{"formula": "gas-phase dissociative ionization e⁻ + GaCl2(dmae) → GaCl2 + dmae⁺ (rearranged) + 2 e⁻", "case": "dmae: 2-dimethylaminoethoxo", "xc": "r²SCAN-D4//ωB97X-D3(BJ)", "remark": "not checked against measurements", "thermochemical threshold energy at 0 K [eV]": 9.60}
{"formula": "gas-phase dissociative electron attachment e⁻ + MoCl(NCMe)2 → Mo(NCMe)2 + Cl⁻", "case": "NCMe: acetonitrile", "xc": "PBE0-D3(BJ)//ωB97X-D3(BJ)", "remark": "not checked against measurements", "thermochemical threshold energy at 0 K [eV]": 1.08}
{"formula": "the gas-phase dissociative electron attachment e⁻ + iPrNH2 → CH3CH(CH2)NH2⁻ + H", "case": "parent molecule: isopropylamine", "xc": "ωB97M-V//ωB97X-D3(BJ)", "remark": "not checked against measurements", "thermochemical threshold energy at 0 K [eV]": 4.04}
{"formula": "gas-phase ionizing electron–CH2(SiCl3)2 collision yielding H + SiCl3CHSiCl3⁺ + 2e with the ion in a rearranged structure", "case": "parent molecule: bis(trichlorosilyl)methane", "xc": "B2GP-PLYP-D3(BJ)//ωB97X-D3(BJ)", "remark": "not checked against measurements", "thermochemical threshold energy at 0 K [eV]": 12.93}
{"formula": "electron-impact fragmentation of GaH2Cl gas into the cation GaH2⁺ and the atomic anion Cl⁻", "xc": "PBE0-D3(BJ)//ωB97X-D3(BJ)", "remark": "not checked against measurements", "thermochemical threshold energy at 0 K [eV]": 8.03}
{"formula": "gas-phase dissociative ionization e⁻ + Zn(OH)(dmap) → Zn(OH)⁺ + dmap + 2 e⁻", "case": "dmap: 1-dimethylamino-2-propoxo", "xc": "r²SCAN-D4//ωB97X-D3(BJ)", "remark": "not checked against measurements", "thermochemical threshold energy at 0 K [eV]": 12.75}
{"formula": "gas-phase MoO2(NH2)⁺ production via e⁻ + MoO2(NH2)2 → MoO2(NH2)⁺ + NH2 + 2e⁻", "xc": "CCSD(T)//ωB97X-D3(BJ)", "remark": "not checked against measurements; some of this molecule's thresholds have a large triples correction", "thermochemical threshold energy at 0 K [eV]": 12.23}
{"formula": "gas-phase dissociative ionization e⁻ + Ru(PhEt) → Ru⁺ + PhEt + 2 e⁻", "case": "PhEt: ethylbenzene", "xc": "PBE0-D3(BJ)//ωB97X-D3(BJ)", "remark": "not checked against measurements; an atom's spin-orbit lowering may be too small", "thermochemical threshold energy at 0 K [eV]": 9.11}